In2NP (space group P-4m2) by LDA -> Hill shear modulus 37.42 GPa, E_VRH 99.51 GPa, elastic stiffness constant C11 162.8 GPa, elastic stiffness constant C12 52.34 GPa, elastic stiffness constant C13 80.00 GPa, elastic stiffness constant C33 126.1 GPa
Ge₅C₃ (space group Pmm2) by GFN1-xTB (tight binding) -> Hill shear modulus 72.52 GPa, E_VRH 181.2 GPa
GeSSe (space group P3m1) by PBE+D3(BJ) -> Hill shear modulus 22.45 GPa, E_VRH 56.54 GPa, elastic stiffness constant C11 128.9 GPa, elastic stiffness constant C12 42.44 GPa, elastic stiffness constant C13 16.12 GPa, elastic stiffness constant C33 32.63 GPa
In₃Al₃PSb₅ (space group Pm) by PET-OMAD-S (machine-learned potential) -> Hill shear modulus 22.02 GPa, E_VRH 57.40 GPa
CdZn₄Te₅ (space group R3m) by SevenNet-l3i5+D3(BJ) (machine-learned potential) -> Hill shear modulus 16.59 GPa, E_VRH 44.62 GPa, elastic stiffness constant C11 75.43 GPa, elastic stiffness constant C12 36.11 GPa, elastic stiffness constant C13 31.09 GPa, elastic stiffness constant C33 84.81 GPa
MoWCo₄ (space group F-43m) by EAM (force field) -> Hill shear modulus 77.48 GPa, E_VRH 205.3 GPa, elastic stiffness constant C11 276.1 GPa, elastic stiffness constant C12 155.2 GPa, elastic stiffness constant C44 91.45 GPa
SnAl₆ (space group C2/m) by PET-OMat-S (machine-learned potential) -> Hill shear modulus 13.44 GPa, E_VRH 37.57 GPa
GaAlP₂ (space group P3m1), on the lattice of GaAlAs2 by PBE -> Hill shear modulus 42.45 GPa, E_VRH 95.55 GPa, elastic stiffness constant C11 103.6 GPa, elastic stiffness constant C12 16.69 GPa, elastic stiffness constant C13 7.08 GPa